First-principles data

harmonic transition-state theory on optB88-vdW//rev-vdW-DF2 predicts that Br atom transfer from adsorbed Al(C2H5)3Br to the Al-terminated Al3Ti(110) surface, leaving Al(C2H5)3* (remark: the same calculation in rev-vdW-DF2 missed its lab check on barriers; a reactant or product has no intact minimum) has a log10(kf/s⁻¹) at 200 °C of 9.3, a log10(kf/s⁻¹) at 300 °C of 10.0 and a log10(kf/s⁻¹) at 400 °C of 10.5. r2SCAN predicts that an O atom (bonded to 2 In, 1 Ga and 1 Zn; 3.64 Å from the defect) (the lower in coupling of 2 such) at interstitial H (charge -1; as a hydroxyl; nearest metals Zn at 2.5 Å, Ga at 2.8 Å, In at 2.9 Å, Zn at 3.0 Å and Ga at 3.1 Å) in a-InGaZnO4 model prepared by cooling at 270 K/ps (remark: such values missed their lab check; a learned potential made the glass; metals trap two of the electrons, and in HSE06 such forms are almost never as stable as charge +1; includes a lasting rearrangement of the glass) has a ¹⁷O C_Q of 2.36 MHz and a quadrupolar asymmetry of 0.66. ωB97M-V//ωB97X-D3(BJ) predicts that loss of O⁻ from gaseous TaOCl⁻ to give TaCl (remark: not checked against measurements; a ground state's spin is unsure) has an energy change on dissociation at 0 K of 8.13 eV. harmonic transition-state theory on RPBE//rev-vdW-DF2 predicts that cyclo[CH(SiI)CHCHCHCH]* ⟶ cyclo[CH(Si)CHCHCHCH]* + I* on NiSi2(111) with Si termination has a log10(kf/s⁻¹) at 200 °C of 10.6, a log10(kf/s⁻¹) at 300 °C of 10.9, a log10(kf/s⁻¹) at 400 °C of 11.2 and a log10(k_rev/s⁻¹) at 300 °C, per site at unit coverages of 10.3. r2SCAN predicts that In-substituted wurtzite AlN (25% cation-site substitution) (unstressed, disorder represented by a single Al36In12N48 quasirandom cell) (remark: the same calculation in r2SCAN+rVV10 missed its lab check) has an electromechanical coupling factor kt² of 5.2 %. r2SCAN gives B on Si's site next to C on Si's site in β-Si3N4 (P63/m) (charge 0, C1 symmetry, local vibrational mode: the highest of 5, mainly a stretch of N-C) a harmonic frequency of 1353 cm⁻¹, a harmonic wavenumber ν̃ with the defect's carbon-12 atom replaced by carbon-13 of 1322 cm⁻¹ and a harmonic wavenumber after ¹⁴N → ¹⁵N isotope substitution at an N site 1.34 Å from the defect C atom of 1340 cm⁻¹. LC-ωPBE-D3(BJ)/SMD//B3LYP-D4 with no outer waters gives the aqueous half-reaction [MoCl3(OH)2(H2O)]⁻ + H⁺ + e⁻ ⇌ [MoCl3(OH)(H2O)2]⁻ (remark: the same calculation in ωB97M-V/SMD missed its lab check; the method's mean absolute error on like measurements is 0.44 V) a standard electrode potential vs SHE of 0.12 V. r2SCAN gives an O atom (bonded to 1 In, 1 Ga and 1 Zn; 2.95 Å from the defect) at an O vacancy holding two H (charge +2; as one H on metal and a hydroxyl; the missing O was bonded to 3 In and 1 Zn; nearest metals In at 2.0 Å, Zn at 2.1 Å, In at 2.3 Å, In at 2.7 Å and Ga at 3.1 Å) in amorphous In-Ga-Zn oxide (In:Ga:Zn = 4:2:3) (remark: such values missed their lab check; a learned potential made the glass) a ¹⁷O C_Q of 5.30 MHz and a quadrupolar asymmetry of 0.48. CCSD(T)//ωB97X-D3(BJ) gives the gas-phase dissociation GeH2Me → GeHMe + H (remark: not checked against measurements) a bond cleavage energy at 0 K of 2.38 eV. DD-PBE0 on HSE06 geometries predicts that C_{O}–V_{O} in monoclinic hafnium dioxide (P2_1/c) (charge +1, spin 1/2, on the O site with 4 Hf at a mean 2.20 Å and the O site with 3 Hf at a mean 2.08 Å, about C1 symmetry, nucleus: Hf with 5 O at 2.04 to 2.17 Å and 1 C at 2.16 Å, 2.16 Å from the atom with the most spin) (remark: this charge is never the stable one; the isotropic part lacks core polarization) has a ¹⁷⁷Hf isotropic hyperfine parameter a_iso of 20.3 MHz and a ¹⁷⁷Hf anisotropic hyperfine parameter b (A∥ = a + 2b) of 4.33 MHz. r2SCAN on PBEsol geometries predicts that N atoms dispersed at random in the lattice interstices of ruthenium metal (Ru) (P6_3/mmc) (concentration of 3.1 per 100 host sites) has a rough proportion of the projected density of states (PDOS) at the Fermi energy due to ruthenium of 100 % and a rough proportion of the projected density of states (PDOS) at the Fermi energy due to nitrogen of 0.0 %. r2SCAN predicts that As dopant on the Si sublattice at the C core of the 90° Shockley partial on the basal plane in silicon carbide (SiC) (P6_3mc) (4H polytype, Burgers vector 1/3⟨1-100⟩, line along ⟨11-20⟩, glide plane (0001), core structure: glide set, with the double-period reconstruction, one defect per 12.3 Å of line) (remark: this method missed its lab check in Si) has a segregation energy to the dislocation with EF at VBM + 0.48 eV, sign chosen so that positive means attraction of 0.29 eV and a segregation energy to the dislocation with EF at VBM + 2.4 eV, sign chosen so that positive means attraction of 1.20 eV. r2SCAN+rVV10//rev-vdW-DF2 gives the reaction CCHCHCHCCHO* → CCHCHCHC* + HCO* on Ir(211) (remark: the same calculation in rev-vdW-DF2 missed its lab check) an Ea from the adsorbed reactant of 0.77 eV. r2SCAN+rVV10 gives a full inhibitor layer of tris(dimethylamino)(methyl)silane (bound by SiMe(NMe2)3 + H* → SiC5H15N2* + C2H7N) on amorphous SiO2 with 4.1 OH per nm² (1.45 nm² cell, 1.4 molecules per nm²) (remark: one patch of a glass that a learned potential made; the slab has a lower form) a highest occupied level of the slab relative to vacuum of -4.87 eV and a lowest unoccupied eigenvalue of the slab, aligned to the vacuum level of -1.19 eV. r2SCAN gives an Al atom inserted into amorphous Y2O3 (average of the lowest-energy sites of the cells) (remark: not checked against measurements; a learned potential made the glass; charge or spin leaves the guest in some cells; a charge between them is left out, as it didn't stay on the guest) a (3+/+) CTL above the VBM of 3.42 eV. r2SCAN+rVV10 predicts that individual Ca atom on a free-standing 1H-WS2 membrane with a defect cut from its upper face by removing one W and three S atoms bonded to it (adsorption geometry, approach from the underside) (remark: this method missed its lab check) has a z coordinate relative to the sheet's mid-plane of -2.51 Å. ωB97M-V//ωB97X-D3(BJ) gives gaseous SeO2(OH) (name: hydroxodioxoselenium) a weight of O-centered 2p orbitals in the relaxed anion's excess-electron orbital of 74 %, a weight of Se-centered 4p orbitals in the relaxed anion's excess-electron orbital of 11 %, a weight of Se-centered 4s orbitals in the relaxed anion's excess-electron orbital of 9 %, an excess-electron orbital weight outside the occupied free-atom shells (relaxed anion) of 4 % and an excess-electron orbital RMS radius (optimised anion) of 1.7 Å. HSE06+D3(BJ)//r2SCAN+rVV10 gives monolayer WS2 (remark: a thin slab's edges, which may be those of its other face) a valence band maximum relative to the vacuum level of -6.12 eV and a conduction band minimum relative to the vacuum level of -3.79 eV. transition-state theory on optB88-vdW//r2SCAN+rVV10 predicts that the reaction Ru(EtCp)(NC4H4) → Ru(EtCp)* + NC4H4* (Ru(EtCp)(NC4H4) = (ethylcyclopentadienyl)(pyrrolyl)ruthenium) on bare Co(0001) (0.84 nm² cell, gas at 10 Pa) (remark: r2SCAN+rVV10 missed its lab check on sticking probabilities; crowded by its periodic images; from a constrained structure, not a true saddle; the adsorbed molecule has a nearly broken bond; with estimated vibrations) has a log10 k_fwd (k_fwd in s⁻¹, adsorbed reactant) at 250 °C of 4.4. r2SCAN+rVV10 gives the tetragonal P42/nmc phase of ZrO2 with Al (6.25% of cation sites) and Ga (6.25% of cation sites), charge-balanced by vacancies on 3.12% of the O sublattice (unstressed, disorder represented by a single Zr28Al2Ga2O62 quasirandom cell) (remark: not checked against measurements; the tetragonal cell is distorted, and is tetragonal only on average) a B_VRH of 199 GPa and a Hill shear modulus, GH of 77 GPa. harmonic transition-state theory on r2SCAN+rVV10//rev-vdW-DF2 predicts that the TiSi2(131) surface step CH2N(ad) → HCN(ad) + H(ad) (Strukturbericht C54, Si/Ti-terminated, cell edges a < b < c) (remark: the same calculation in rev-vdW-DF2 missed its lab check on barriers) has a log10(kf/s⁻¹) at 200 °C of 0.6, a log10(kf/s⁻¹) at 300 °C of 2.7 and a log10(kf/s⁻¹) at 400 °C of 4.3. ωB97M-V//ωB97X-D3(BJ) predicts that the gas-phase unimolecular decomposition of the SiF2(NH3) cation to the SiF2 cation and neutral NH3 (remark: not checked against measurements) has an energy change on dissociation at 0 K of 3.28 eV. G0W0@r2SCAN + r2SCAN+rVV10 relaxation energies gives the C_{i} defect in 1T-hafnium disulphide (remark: a lower state may be missing; a charge may not be stable; not converged with the cell's size; not checked against measurements) a (2+/+) CTL above the VBM of 0.77 eV, a (+/0) CTL above the VBM of 0.80 eV, a (0/−) CTL above the VBM of 1.17 eV and a (−/2−) CTL above the VBM of 1.26 eV. transition-state theory on RPBE//r2SCAN+rVV10 gives the etch step (*Si)SiH2F + HCl(g) → *SiH + SiH2ClF(g) (HCl breaking the last Si-Si back bond) on Si(111) terminated with one H per outermost Si atom (1.15 nm² surface cell) (remark: r2SCAN+rVV10 missed its lab check on barriers) a common logarithm of the reaction frequency per free site in s⁻¹ at 25 °C, gas supplied at 1 Torr of -23.0, a common logarithm of the reaction frequency per free site in s⁻¹ at 250 °C, gas supplied at 1 Torr of -12.2 and a common logarithm of the reaction frequency per free site in s⁻¹ at 600 °C, gas supplied at 1 Torr of -6.3.